Simulation summary

compound; space group; case; theory; remark; result
Y3Pd4(10-11) surface; R-3; Pd termination above Y, Pd and Y; DFT (r2SCAN); -; workfunction 3.60 eV
cubic SrTiO3; Pm-3m; Ru on Sr's site; r2SCAN with HSE06 band edges; "further charges may be stable; The perfect crystal gains by a distortion that a defect or a carrier set off in the larger supercell, so it is probably unstable at 0 K, and these numbers are for the undistorted form"; "ε(1+/0) − Ev 2.22 eV; Ec − ε(1+/0) 1.12 eV; ε(0/2−) − Ev 3.21 eV; Ec − ε(0/2−) 0.12 eV"